DFT results

According to r2SCAN-D4//ωB97X-D3(BJ), the association complex formed by PtF6 and BCl3 in the gas phase before they exchange ligands to yield PtClF5 and BCl2F (in the S = 1 spin state) (remark: not checked against measurements; strong spin-orbit coupling is left out) has an enthalpy minus the summed enthalpies of the isolated reactants, all at 298 K of -54.2 kJ/mol.
According to PBE0-D3(BJ)//ωB97X-D3(BJ), an intermediate of the gas-phase ligand exchange Ta(N(CH3)2)5 + AlH(CH3)2 → TaH(N(CH3)2)4 + Al(N(CH3)2)(CH3)2 (on the singlet surface, new bonds made with the old ones still present) (remark: not checked against measurements) has an enthalpy minus the summed enthalpies of the isolated reactants, all at 298 K of -150.5 kJ/mol.
According to ωB97M-V//ωB97X-D3(BJ), the pre-reactive complex in the gas-phase insertion reaction of MoCl4 with SiHCl to give Mo(SiHCl2)Cl3 (in the S = 1 spin state) (remark: not checked against measurements) has an enthalpy minus the summed enthalpies of the isolated reactants, all at 298 K of -81.8 kJ/mol.
At the PW6B95-D3(BJ)//ωB97X-D3(BJ) level, the association complex formed by SnH3(CH3) and AlH3 in the gas phase before they exchange ligands to yield SnH4 and AlH2(CH3) (spin singlet) (remark: not checked against measurements) shows an enthalpy minus the summed enthalpies of the isolated reactants, all at 298 K of -39.4 kJ/mol.
At the r2SCAN-D4//ωB97X-D3(BJ) level, the reactant complex of the gas-phase protolysis MoBr4 + (CH3)3CNH2 → Mo((CH3)3CNH)Br3 + HBr (triplet) (remark: not checked against measurements) shows an enthalpy minus the summed enthalpies of the isolated reactants, all at 298 K of -89.2 kJ/mol.
At the r2SCAN-D4//ωB97X-D3(BJ) level, the reactant complex of the gas-phase reaction MoO2(acac)2 + cyclo[NHSiH2NHSiH2] → MoO2(NHSiH2NHSiH2OC(CH3)(CHC(O)(CH3)))(acac) (singlet; second reactant: a molecular model of a silazane ring of two Si; surface modeled: silicon nitride; acac: acetylacetonate) (remark: not checked against measurements; a structure keeps a stray imaginary mode) shows an enthalpy minus the summed enthalpies of the isolated reactants, all at 298 K of -32.9 kJ/mol.
At the PBE0-D3(BJ)//ωB97X-D3(BJ) level, the product complex for the gas-phase abstraction reaction WF6 + GeH3 → WF5 + GeH3F (multiplicity = 2) (remark: not checked against measurements; strong spin-orbit coupling is left out) shows an enthalpy minus the summed enthalpies of the isolated reactants, all at 298 K of -103.9 kJ/mol.
According to PW6B95-D3(BJ)//ωB97X-D3(BJ), the pre-reactive complex for the protonolysis reaction ScClF2 + HF → ScF3 + HCl in the gas phase (spin singlet) (remark: not checked against measurements) has an enthalpy minus the summed enthalpies of the isolated reactants, all at 298 K of -74.6 kJ/mol.